First-principles data

* gaseous GeMe3(OAc), name: (acetato)trimethylgermane: binary-encounter-Bethe (BEB) theory on G0W0 levels//ωB97X-D3(BJ) (remark: this method missed its lab check) peak electron-impact total ionization cross section (TICS) 20.9 Å²
* gaseous Si(OEt)3, name: triethoxosilicon: binary-encounter-Bethe (BEB) theory on G0W0 levels//ωB97X-D3(BJ) (remark: this method missed its lab check) peak electron-impact total ionization cross section (TICS) 25.8 Å²
* gaseous VS, name: vanadium monosulfide: binary-encounter-Bethe (BEB) theory on G0W0 levels//ωB97X-D3(BJ) (remark: not checked against measurements) peak electron-impact total ionization cross section (TICS) 9.56 Å², peak position of the electron-impact ionization cross section 62 eV
* gaseous GeCl3(StBu), name: (tert-butanethiolato)trichlorogermane: binary-encounter-Bethe (BEB) theory on G0W0 levels//ωB97X-D3(BJ) (remark: this method missed its lab check) peak electron-impact total ionization cross section (TICS) 28.3 Å²
* gaseous ScCl2(OSiMe3), name: dichloro(trimethylsiloxo)scandium: binary-encounter-Bethe (BEB) theory on Hartree-Fock orbitals with an ωB97M-V threshold (remark: not checked against measurements) peak electron-impact total ionization cross section (TICS) 22.1 Å², peak position of the electron-impact ionization cross section 74 eV
* gaseous V(OiPr), name: isopropoxovanadium: binary-encounter-Bethe (BEB) theory on G0W0 levels//ωB97X-D3(BJ) (remark: not checked against measurements) peak electron-impact total ionization cross section (TICS) 15.8 Å², peak position of the electron-impact ionization cross section 75 eV
* gaseous SiMe3, name: trimethylsilyl radical: binary-encounter-Bethe (BEB) theory on Hartree-Fock orbitals with an ωB97M-V threshold (remark: this method missed its lab check) peak electron-impact total ionization cross section (TICS) 12.5 Å²
* gaseous SnMe3(vinyl), name: trimethyl(vinyl)tin: binary-encounter-Bethe (BEB) theory on Hartree-Fock orbitals with an ωB97M-V threshold (remark: this method missed its lab check) peak electron-impact total ionization cross section (TICS) 17.7 Å²
* gaseous AlH2(OH), name: dihydrido(hydroxo)aluminium: binary-encounter-Bethe (BEB) theory on Hartree-Fock orbitals with an ωB97M-V threshold (remark: this method missed its lab check) peak electron-impact total ionization cross section (TICS) 5.38 Å²
* gaseous GeMe(OMe), name: methoxo(methyl)germanium: binary-encounter-Bethe (BEB) theory on Hartree-Fock orbitals with an ωB97M-V threshold (remark: this method missed its lab check) peak electron-impact total ionization cross section (TICS) 10.8 Å²
* gaseous AlH2(NEtMe), name: (ethylmethylamido)dihydridoaluminium: binary-encounter-Bethe (BEB) theory on Hartree-Fock orbitals with an ωB97M-V threshold (remark: this method missed its lab check) peak electron-impact total ionization cross section (TICS) 14.1 Å²
* gaseous HfF4(PMe3), name: tetrafluoro(trimethylphosphine)hafnium: binary-encounter-Bethe (BEB) theory on G0W0 levels//ωB97X-D3(BJ) (remark: not checked against measurements) peak electron-impact total ionization cross section (TICS) 20.6 Å², peak position of the electron-impact ionization cross section 88 eV
* gaseous GeMe3Cl, name: chlorotrimethylgermane: binary-encounter-Bethe (BEB) theory on Hartree-Fock orbitals with an ωB97M-V threshold (remark: this method missed its lab check) peak electron-impact total ionization cross section (TICS) 15.3 Å²
* gaseous AsH2(NEt2), name: (diethylamino)arsine: binary-encounter-Bethe (BEB) theory on G0W0 levels//ωB97X-D3(BJ) (remark: this method missed its lab check) peak electron-impact total ionization cross section (TICS) 19.3 Å²
* gaseous In(SH), name: (sulfanyl)indium: binary-encounter-Bethe (BEB) theory on G0W0 levels//ωB97X-D3(BJ) (remark: this method missed its lab check) peak electron-impact total ionization cross section (TICS) 9.41 Å²
* gaseous SnCl4(NHMe2), name: tetrachloro(dimethylamine)tin: binary-encounter-Bethe (BEB) theory on Hartree-Fock orbitals with an ωB97M-V threshold (remark: this method missed its lab check) peak electron-impact total ionization cross section (TICS) 22.9 Å²
* gaseous NbF5(SMe2), name: (dimethyl sulfide)pentafluoroniobium: binary-encounter-Bethe (BEB) theory on G0W0 levels//ωB97X-D3(BJ) (remark: not checked against measurements) peak electron-impact total ionization cross section (TICS) 18.9 Å², peak position of the electron-impact ionization cross section 95 eV